Calculated properties

Compound  Space group  System  Theory  Remark  Result
clean (2×2) adatom-reconstructed Si(111) surface, with rest atoms, after uptake of 2.6 F atoms/nm²  -  cell area 1.53 nm²  HSE06//r²SCAN+rVV10  a rebuilt layer, which a real surface needn't reach; r2SCAN+rVV10 missed its lab check on level shifts  ΔE_vac vs. the unmodified surface (referenced to the potential deep in the slab) 0.48 eV
TiC  Fm-3m  Be migration by the vacancy mechanism, on Ti's site, paired with a vacancy of Ti  r²SCAN  not checked against measurements; a lower path may be missing; may be too low, as another hop didn't converge; activation energies built on it missed their lab check  migration energy for three-dimensional diffusion 4.85 eV; energy of the highest solute–vacancy exchange transition state above the lowest-energy solute–vacancy pair 3.07 eV
vitreous TiSi2O6  -  reaction Ti-O + NH3 → Ti-NH2 + H-O of one molecule with one Ti-O bond, single typical site, bond length 1.79 Å, target Ti coordination: 4 O, leaving O coordination: 1 Si and 1 Ti, angle to the bond at O: 129°  r²SCAN+rVV10  this method missed its lab check on reaction energies; a learned potential made the glass; other bonds change too; the search is unsure in glasses with a metal; the attacked bond doesn't fully break  reaction energy relative to the gas-phase molecule and the pristine glass (negative = exothermic) 0.28 eV
amorphous InGaZnO4 of low density (4.75 g/cm³)  -  O atom (bonded to 2 In and 1 Zn; 3.82 Å from the defect) at interstitial H (charge -1; as a hydroxyl; nearest metals In at 2.5 Å, Zn at 2.7 Å, Zn at 2.7 Å, In at 3.6 Å and Ga at 3.6 Å)  HSE06 on r²SCAN geometries  such values missed their lab check; a learned potential made the glass; metals trap two of the electrons, and in HSE06 such forms are almost never as stable as charge +1  ¹⁷O NMR quadrupolar coupling parameter C_Q 4.59 MHz